DFT results

According to r2SCAN ΔSCF on r2SCAN+rVV10 geometries, a surface Al atom (bonded to 3 N, and to Cl of the adsorbate; 1.8 Å below the adsorbate-free surface's top heavy atom; one of 2 alike) beside intact adsorbed SiH2Cl2 on AlN(0001), with three F for every four top Al atoms (coverage 1.00 per nm²) (remark: its lab check passed, but had no case like this; the slab has an unscreened polarization field; the slab's own field lowers the top's lines by roughly 0.55 eV against the substrate's; its calibration, in a metal, may not carry over; at best metastable, as a reacted form is lower; a bond of the surface opens) has a core-level Al 2p3/2 binding energy (from the vacuum level of the adsorbate-free surface, calibrated to one measured line) of 80.43 eV.
At the HSE06 ΔSCF on r2SCAN+rVV10 geometries level, a surface Al atom (bonded to 3 O and Cl, and to O of the adsorbate; 1.9 Å below the adsorbate-free surface's top heavy atom; one of 2 alike) beside the adsorbed product of the step O-H* + Ti(OiPr)4 → O-Ti(OiPr)3* + iPrOH on chlorinated α-Al2O3(0001), with 5.1 terminal Cl and 5.1 bridging OH per nm² (surface coverage 0.73 nm⁻²) (remark: its lab check passed, but had no case like this; its calibration, in a metal, may not carry over; the product may have lower forms) shows a core-level Al 2p3/2 binding energy (from the vacuum level of the adsorbate-free surface, calibrated to one measured line) of 81.59 eV.
According to RPBE ΔSCF on r2SCAN+rVV10 geometries, a surface Al atom (bonded to 7 Al, and to O and C of the adsorbate; 0.3 Å above the adsorbate-free surface's top heavy atom) beside reacted CO2 (split into O (on Al) and CO (on Al)) on uncovered (111) face of aluminum (surface coverage 0.91 nm⁻²) (remark: its lab check passed, but had no case like this; other products may be lower) has a core-level Al 2p3/2 binding energy (from the Fermi level, calibrated to one measured line) of 73.37 eV and a core-level Al 2p3/2 binding-energy shift (relative to the substrate's own line) of 0.73 eV.
At the r2SCAN ΔSCF on r2SCAN+rVV10 geometries level, an Al atom (in C2H6Al; bonded to 2 C, and to 2 O of the surface) of the adsorbed product of the step O-H* + AlMe3 → O-AlMe2* + CH4 on hydroxyl-terminated monoclinic HfO2 (-111) (terminal OH: 2.3 nm⁻², bridging OH: 2.3 nm⁻², H2O: 2.3 nm⁻²) (surface coverage 0.76 nm⁻²) (remark: its lab check passed, but had no case like this; its calibration, in a metal, may not carry over; the product may have lower forms) shows a core-level Al 2p3/2 binding energy (from the vacuum level of the adsorbate-free surface, calibrated to one measured line) of 77.84 eV.